Computed values

HSE gives (HCl)(Cl2) [P-1] a calculated E_g^dir of 4.13 eV and a calculated E_g (with SOC) of 4.02 eV. r2SCAN+rVV10 gives CdIn2GeAs4 [I-42m] an average Bader volume per Cd atom of 23.4 Å³, an average Bader volume per In atom of 23.2 Å³, an average Bader volume per Ge atom of 19.4 Å³ and an average Bader volume per As atom of 30.7 Å³. r2SCAN+rVV10 predicts that RbAuSeS2 [C2/c] has an electron m* at 3° relative to [101] of 0.39 m_e, an electron effective mass along [010] of 0.69 m_e and an electron m* at 10° relative to [10−1] of 1.2 m_e. r²SCAN predicts that U2CuSb4 [P-4m2] has a density of states at the Fermi energy including spin-orbit interaction of 0.60 per eV per atom. r²SCAN gives Sc3Fe2Sn4 [C2/m] a plasma frequency ω_p of 2.18 eV, a Fermi velocity v_F (rms) of 2.94 ×10⁵ m/s, a ρ·λ of 32.3 ×10⁻¹⁶ Ω m², a smallest intraband plasma frequency of 1.49 eV, a ħω_p (max) of 2.68 eV and a figure of merit ρλ along the optimal transport axis of 22.6 ×10⁻¹⁶ Ω m². r²SCAN predicts that TaNbRhCu [Pmmm] has an ε_2 at 0.5 eV excluding the intraband (Drude) term of 72, an ε_2 at 0.75 eV excluding the intraband (Drude) term of 62, an ε_2 at 1 eV excluding the intraband (Drude) term of 46, an ε_2 at 1.25 eV excluding the intraband (Drude) term of 37, an ε_2 at 1.5 eV excluding the intraband (Drude) term of 36 and an ε_2 at 2 eV excluding the intraband (Drude) term of 24. r²SCAN gives La3IrPd [C2/m] a density of states at the Fermi energy including spin-orbit interaction of 0.81 per eV per atom. r2SCAN+rVV10 gives NaZn(OH)3·3H2O [P-1] an average QTAIM charge of Na of 0.89 e, an average QTAIM charge of Zn of 1.32 e, an average QTAIM charge of O of -1.27 e and an average QTAIM charge of H of 0.60 e. r2SCAN with spin–orbit coupling gives Cu2InAlS4 [I-4] a SOC-induced split-off energy of the valence band of 0.058 eV, a valence-band spin splitting of 0.00 meV, a valence-band spin-splitting coefficient α of 0.07 eV Å and a spin-orbit-induced spin splitting in the conduction band of 0.00 meV. r2SCAN+rVV10 predicts that uzonite (As4S5) has an electron density-of-states effective mass of 0.95 m_e, a N_c at 300 K of 2.3e+19 cm^-3, a CB1–CB2 separation of 0.17 eV, a hole effective mass of 1.5 m_e, a valence band DOS mass of 2.9 m_e and an effective density of states at the valence band edge at 300 K of 1.3e+20 cm^-3. r2SCAN shifted to the HSE06 gap gives Ba2LaNbO6 [P21/c] a refractive index n_b at 589 nm of 2.10, a refractive index n for 589 nm light polarised at 20° to the c axis of 2.10 and a principal refractive index at 589 nm (15° from a) of 2.12. r2SCAN+U shifted to the HSE06 gap gives Sr3CoTa2O9 [P-3m1] a zero-frequency electronic refractive index of 2.04, an electronic dielectric constant of 4.17, an index of refraction at 589 nm of 2.09, a Δn(λ → ∞) of 0.013, a double refraction for 589 nm light of 0.014 and a constringence of 30. r²SCAN gives TiNi2Cu [I4/mmm] a V_zz(Ti) of -0.09 ×10²¹ V/m², an asymmetry parameter of the electric field gradient at Ti of 0.00, a Ti quadrupolar coupling constant C_Q (absolute value) of 0.518 MHz, a highest pure quadrupole resonance frequency of titanium of 0.111 MHz, a V_zz(Ni) of 0.10 ×10²¹ V/m² and an asymmetry parameter of the electric field gradient at Ni of 0.00. r²SCAN gives BaF3 [Pmmn] a magnetic moment per atom of 0.00 μB/atom. r²SCAN predicts that Ba2Ag2CoO2Se2 [I4/mmm] has a ρ of 6.84 g/cc. r2SCAN+rVV10 predicts that C6H6N2O8U [Pc] has an O–H nearest-neighbor distance of 0.98 Å, a C–H nearest-neighbor distance of 1.08 Å, a C–O nearest-neighbor distance of 1.22 Å, a C–N nearest-neighbor distance of 1.33 Å and a U–O nearest-neighbor distance of 1.77 Å. r²SCAN predicts that LaAuZnAl2 [I-4m2] has a number of electrons in occupied 3d states per Zn atom of 9.9, a normalized first moment of the occupied Zn 3d projected density of states about E_F of -7.51 eV, a number of electrons in occupied 3p states per Al atom of 2.6 and a normalized first moment of the occupied Al 3p projected density of states about E_F of -2.64 eV. r²SCAN predicts that Y3RhIr2InSn2 [Amm2] has an ε_2 at 3 eV excluding the intraband (Drude) term of 14 and an ε_2 at 5 eV excluding the intraband (Drude) term of 9.5. r2SCAN+rVV10 predicts that Sr3AsP [C2/c] has a number of electrons in occupied 4s states per As atom of 1.8, a mean energy of the filled arsenic 4s states measured from the valence band edge of -8.92 eV, a number of electrons in occupied 4p states per As atom of 4.9, a mean energy of the filled arsenic 4p states measured from the valence band edge of -0.82 eV, a number of electrons in occupied 3p states per P atom of 4.9 and a mean energy of the filled phosphorus 3p states measured from the valence band edge of -0.86 eV. r2SCAN+U+rVV10 gives MnScCl6 [C2] a number of electrons in occupied 3d states per Mn atom of 5.1, a mean energy of the filled manganese 3d states measured from the valence band edge of -3.98 eV, a number of electrons in occupied 3d states per Sc atom of 1.5, a number of electrons in occupied 3p states per Cl atom of 5.4 and a mean energy of the filled chlorine 3p states measured from the valence band edge of -2.37 eV. r2SCAN+U gives CoVAsO6 [P-31c] a number of electrons in occupied 4p states per As atom of 1.1, a mean energy of the filled arsenic 4p states measured from the valence band edge of -5.83 eV, a number of electrons in occupied 2p states per O atom of 4.9 and a mean energy of the filled oxygen 2p states measured from the valence band edge of -3.02 eV. r²SCAN predicts that KAg3S2 [Fd-3m] (remark: elastically unstable) has a ρ of 5.03 g/cc. r2SCAN with spin–orbit coupling predicts that MgTaCo4 [F-43m] has an orbital magnetic moment of magnesium with spins along the a axis of -0.003 μB, an orbital magnetic moment of tantalum with spins along the a axis of -0.014 μB and an orbital magnetic moment of cobalt with spins along the a axis of 0.082 μB. r2SCAN+U predicts that Mg3NpO6 [R-3] has an E_f of -2.96 eV per atom. r²SCAN gives ScCoSi3 [I4mm] a real part of the dielectric constant at a wavelength of 633 nm of -0.46 and an imaginary part of the dielectric function at 633 nm of 30. r²SCAN predicts that SrPd2Si2 [Fddd] has an average QTAIM charge of Sr of 1.43 e, an average QTAIM charge of Pd of -0.92 e and an average QTAIM charge of Si of 0.21 e. r²SCAN predicts that BaSr3Ga2 [Pmc21] has a N_5d(E_F) of Ba in states/(eV·Ba atom) of 0.26, a N_4d(E_F) of Sr in states/(eV·Sr atom) of 0.32, a N_4s(E_F) of Ga in states/(eV·Ga atom) of 0.011 and a N_4p(E_F) of Ga in states/(eV·Ga atom) of 0.92. r2SCAN+rVV10 gives Y2Sc2BiSb [I4mm] a N_4d(E_F) of Y in states/(eV·Y atom) of 1.10, a N_3d(E_F) of Sc in states/(eV·Sc atom) of 1.02, a N_6s(E_F) of Bi in states/(eV·Bi atom) of 0.005, a N_6p(E_F) of Bi in states/(eV·Bi atom) of 0.059, a N_5s(E_F) of Sb in states/(eV·Sb atom) of 0.006 and a N_5p(E_F) of Sb in states/(eV·Sb atom) of 0.058. r²SCAN predicts that SrNiZn3 [Cmcm] has a N_4d(E_F) of Sr in states/(eV·Sr atom) of 0.79, a N_3d(E_F) of Ni in states/(eV·Ni atom) of 0.50 and a N_3d(E_F) of Zn in states/(eV·Zn atom) of 0.009. r²SCAN gives Ba6RhPtAg2 [P2_1/c] an average Bader volume per Ba atom of 35.6 Å³, an average Bader volume per Rh atom of 40.8 Å³, an average Bader volume per Pt atom of 42.5 Å³ and an average Bader volume per Ag atom of 50.4 Å³. r2SCAN+rVV10 predicts that Rb3AgU2Se6 [C2/m] has a spin polarization P of the electric current of 100 %. r2SCAN+rVV10 gives La2PS [P4/mmm] a ⟨ε_2^inter⟩ (800–2500 nm) of 2.1.